formula; system; method; remark; result
reaction CH3C(C)C(C)CH3* → 2 CH3CC* on Ru/Si-terminated CsCl-type RuSi(110) precovered with 14.4 Si per nm²; surface cell area 0.97 nm²; harmonic transition-state theory on rev-vdW-DF2; "this method missed its lab check on clean surfaces' barriers; the surface itself rearranges; the layer rearranges into a higher form than its reference, and a lower one may exist; the barrier may be too low, as DFT didn't follow the whole path"; "log10 of the forward rate constant in s⁻¹ (200 °C) -19.1; log10 of the forward rate constant in s⁻¹ (300 °C) -12.8; log10 of the forward rate constant in s⁻¹ (400 °C) -8.4"
amorphous gallium-zinc oxide (1:2 Ga:Zn); "O atom (bonded to 1 Ga and 3 Zn; 3.70 Å from the defect) at interstitial H (charge -1; as a hydroxyl; nearest metals Ga at 2.5 Å, Zn at 2.6 Å, Zn at 2.7 Å, Zn at 2.8 Å and Ga at 2.8 Å)"; r²SCAN; "not checked against measurements; a learned potential made the glass; metals trap two of the electrons, and in HSE06 such forms are almost never as stable as charge +1; without the cell's charged background, about 0.2 eV higher per unit of positive charge; with the core hole its sign may differ"; "initial-state O 1s binding-energy shift (relative to its element's mean in the defect-free film) 0.03 eV; initial-state O 1s binding-energy shift (relative to the same atom without the defect) -0.02 eV"
interstitial H in amorphous In-Hf-Zn oxide (In:Hf:Zn = 3:1:2); 145-atom sample no. 4; HISS; "a learned potential made the glass; not checked against measurements"; "transition level below conduction band (+1/-1, between each charge's most stable site, counting only the hydride at -1) -0.19 eV; transition level below conduction band (+1/-1, between each charge's most stable site) -0.12 eV"
first transition state in the aqueous oxidation of the Si-Si bond of Si(OH)3-Si(SiH3)2GeH3 (a cluster model of SiGe) by peracetic acid; "3 further explicit waters, etchant at 1 mol/L, multistep oxidation; at this point: Si-O forms and H transfer"; B3LYP-D4/C-PCM; -; "Si-Si distance (bond to the leaving group) 2.352 Å; magnitude of the imaginary frequency 168 cm-1; Si-O distance (forming bond) 2.267 Å; angle between the forming bond and the bond to the leaving group 79 degrees"